First-principles data

With DFT-r2SCAN, we obtain for LiAg3TiSe2S2 (space group Cmm2) a volume of 24 Å³/atom.
With DFT-PBEsol, we obtain for CoRhSi4 (space group P4/mmm) a volume of 14 Å³/atom.